DFT-PBE run on MgCdTe2 (P-4m2), +2.4% uniaxial deformation along [001], cell otherwise fixed finished: computed min. direct gap = 1.429 eV
revPBE run on 4H-ZnS, P63mc starting geometry (form 2) finished: computed min. direct gap = 2.156 eV [expt.: band gap = 3.85 eV (4H)]
DFT-PBEsol run on TiSiC2 (R3m), (0001) in-plane biaxial strain of +1% finished: computed min. direct gap = 1.385 eV
DFT-PBE run on In8Te4Se3S, nanosheet finished: computed min. direct gap = 1.093 eV
PBE0@PBE run on PbI2, nanosheet finished: computed min. direct gap = 4.293 eV
rSCAN run on KNbSe3 (R3m), P = 1.5 GPa finished: computed min. direct gap = 0.816 eV
r2SCAN0 run on TiO2 (P42/nmc) finished: computed min. direct gap = 5.067 eV [expt.: TiO2 (anatase, I41/amd): smallest direct gap = 3.5 eV]
DFT (r2SCAN) run on NaLiNb2O6 (R3), -1.6% uniaxial strain parallel to [0001] finished: computed min. direct gap = 3.735 eV
HSE06@PBE run on SeO2 (Pmc21), (001) in-plane biaxial strain of +1% (remark: doubtful: the step to a band edge, which was taken from another method's bands, may not hold here) finished: computed min. direct gap = 5.172 eV
rev-vdW-DF2 run on HfZr2TiO8 (C222), -1% uniaxial strain parallel to [100] finished: computed min. direct gap = 2.936 eV
DFT-PBEsol run on ScBi2AlO6 (R3) finished: computed min. direct gap = 3.239 eV
PBE0 run on HfTiO4 (P-4m2), lattice fixed to that of HfZrO4 finished: computed min. direct gap = 4.529 eV